Compound	Case	Theory	Residual O vacancy count	Residual Si vacancy count	Number of displaced atoms remaining (interstitial, off-site or antisite)	Number of replacement atoms (excluding antisites)	Final PKA distance d$_{final}$ from its starting site [angstrom]
SiO$_2$	primary knock-on oxygen atom, 180-atom α-quartz-type supercell at 0 K, 39.1 eV transferred to a primary knock-on atom with 2 bonded Si neighbors, impulse tilted approx. 3° from [11$\bar{2}$0] and 22° from the direction toward one of them, O atom at forward distance 4.9 Å and perpendicular distance 0.3 Å, individual trajectory	r²SCAN molecular dynamics	0.00	0.00	3	0.00	3.6